compound  case  method  remark  result
amorphous SiO2 with 4.1 OH per nm²  MoO2Cl2 adsorbed on a full inhibitor layer of trimethoxy(phenyl)silane (bound by SiPh(OMe)3 + H* → SiC8H11O2* + CH4O; 2.1 per nm²), 1.45 nm² cell  transition-state theory on optB88-vdW//r2SCAN+rVV10  not checked against measurements; one patch of a glass that a learned potential made; the slab has a lower form; with estimated vibrations  Arrhenius activation energy of molecular desorption at 400 °C 0.64 eV; log10(k_des/s⁻¹) for molecular desorption at 250 °C 11.7; log10(k_des/s⁻¹) for molecular desorption at 400 °C 13.1
amorphous Al₂O₃ surface with an OH density of 7.2 nm⁻²  HfCl4 adsorbed on a full inhibitor layer of butylphosphonic acid (bound by BuPO3H2 + OH* → PC4H10O3* + H2O; 5.4 per nm²), less one molecule per cell,, slab cell with a surface area of 1.11 nm²  transition-state theory on optB88-vdW//r2SCAN+rVV10  not checked against measurements; it binds more strongly between the inhibitors; one patch of a glass that a learned potential made; rates may be too high at low temperature; the reference layer relaxed to a lower form; the slab has a lower form; with estimated vibrations  Arrhenius activation energy of molecular desorption at 250 °C 0.93 eV; log10(k_des/s⁻¹) for molecular desorption at 150 °C 6.5; log10(k_des/s⁻¹) for molecular desorption at 250 °C 8.6; log10(k_des/s⁻¹) for molecular desorption at 350 °C 10.0
a-Si₃N₄ surface bearing 4.3 NH₂ groups and 4.3 NH groups per nm²  isopropanol adsorbed, slab cell with a surface area of 1.16 nm²  transition-state theory on rev-vdW-DF2//r2SCAN+rVV10  not checked against measurements; one patch of a glass that a learned potential made; the slab has a lower form  Arrhenius activation energy of molecular desorption at 250 °C 0.74 eV; log10(k_des/s⁻¹) for molecular desorption at 150 °C 8.0; log10(k_des/s⁻¹) for molecular desorption at 250 °C 9.7; log10(k_des/s⁻¹) for molecular desorption at 350 °C 10.9; log10(k_des/s⁻¹) for molecular desorption at 450 °C 11.7
clean (110) facet of W  trimethoxy(propyl)silane adsorbed, slab cell with a surface area of 1.13 nm²  transition-state theory on r2SCAN+rVV10  the adsorbed molecule has a nearly broken bond  Arrhenius activation energy of molecular desorption at 250 °C 2.37 eV; lg(A/s⁻¹) for desorption of the undissociated molecule, T = 250 °C 21.8; log10(k_des/s⁻¹) for molecular desorption at 150 °C -6.4; log10(k_des/s⁻¹) for molecular desorption at 250 °C -1.0; log10(k_des/s⁻¹) for molecular desorption at 350 °C 2.6; log10(k_des/s⁻¹) for molecular desorption at 450 °C 5.2